DFT results

r²SCAN gives a neutral strontium-site vacancy (V_{Sr}) (site 1 of 2) in CaSnSr2Te4 [P2/m] (32-atom cell) an average nearest-neighbor outward relaxation at the defect site of 0.110 Å and a maximum change in position of a host atom of 0.270 Å.

HSE06 predicts that a neutral nitrogen-site vacancy (V_{N}) (site 2 of 5) in Ga3N5Sr3 [P-1] (44-atom cell) has an average nearest-neighbor outward relaxation at the defect site of -0.019 Å and a maximum change in position of a host atom of 0.165 Å.

r²SCAN predicts that a neutral Rh vacancy in La2RhSi3 [P6/mmm] (24-atom cell) has an average nearest-neighbor outward relaxation at the defect site of 0.039 Å and a maximum change in position of a host atom of 0.039 Å.

r²SCAN gives a neutral O vacancy (site 1 of 2) in TiVO3 [R32] (40-atom cell) (remark: not the ground state) an average nearest-neighbor outward relaxation at the defect site of 0.011 Å and a maximum change in position of a host atom of 0.106 Å.

r²SCAN gives a neutral mercury-site vacancy (V_{Hg}) (site 2 of 3) in CdHgSe2 [P3m1] (36-atom cell) an average nearest-neighbor outward relaxation at the defect site of -0.188 Å and a maximum change in position of a host atom of 0.200 Å.

r²SCAN predicts that a neutral gold-site vacancy (V_{Au}) (site 4 of 4) in Au5Ba2Ge3 [P-4m2] (30-atom cell) has an average nearest-neighbor outward relaxation at the defect site of -0.251 Å and a maximum change in position of a host atom of 0.356 Å.

r²SCAN gives a neutral gallium-site vacancy (V_{Ga}) (site 1 of 3) in Ba2Ga3Si [P-6m2] (24-atom cell) an average nearest-neighbor outward relaxation at the defect site of 0.142 Å and a maximum change in position of a host atom of 0.142 Å.

r²SCAN gives neutral nickel on the cobalt site (Ni_{Co}) in CoNi2 [Immm] (27-atom cell) an average nearest-neighbor outward relaxation at the defect site of 0.008 Å and a maximum change in position of a host atom of 0.017 Å.

r²SCAN predicts that a neutral nickel-site vacancy (V_{Ni}) in orthorhombic GeMnNi (24-atom cell) has an average nearest-neighbor outward relaxation at the defect site of -0.028 Å and a maximum change in position of a host atom of 0.143 Å.

r²SCAN predicts that neutral ruthenium on the rhodium site (Ru_{Rh}) (next to 2 Pt, 4 Rh and 6 Ru) in PtRh4Ru5 [Pm] (40-atom cell) has an average nearest-neighbor outward relaxation at the defect site of -0.012 Å and a maximum change in position of a host atom of 0.014 Å.

r²SCAN gives a neutral Ru vacancy (next to 12 Ru) in Ru3Co [P-6m2] (36-atom cell) an average nearest-neighbor outward relaxation at the defect site of -0.027 Å and a maximum change in position of a host atom of 0.059 Å.

r²SCAN predicts that a neutral silicon-site vacancy (V_{Si}) (site 5 of 7) in GeSi13 [Imm2] (70-atom cell) has an average nearest-neighbor outward relaxation at the defect site of -0.273 Å and a maximum change in position of a host atom of 0.412 Å.